- RaSr2S3 [P-3m1, No. 164]: r²SCAN+SOC electron band mass 0.44 mₑ
- MgAs2O6 (11-20) [P-31m, No. 162], 4.8 Å slab: HSE06 valence band maximum below the vacuum level 8.94 eV
- YHf4Co5 (101) [P4/mmm, No. 123], 9.2 Å slab: HSE12s theoretical E_gap 0.00 eV
- YHBrI [P63mc, No. 186], atomically thin sheet, 3 monolayers: LDA (remark: doubtful) EA 2.95 eV
- LaCoAl6 [P4/mmm, No. 123], Ga_Al (5-fold site), substitution level 1/24: r2SCAN DOS near E_F (about ±0.4 eV) 0.378 states/eV per atom
- AgZn2AlSe4 [I-42m, No. 121], Ga_Al, substitution level 1/5: HISS theoretical largest gap near E_F 2.550 eV, theoretical gap between the highest occupied and lowest unoccupied levels 2.550 eV
- SnGeSb3O10 [C2, No. 5]: PBEsol volume 12.7 Å³ per atom
- alumina [Pbcn, No. 60], Pb_Al, substitution level 1/16: r2SCAN substitution energy E_sub 8.52 eV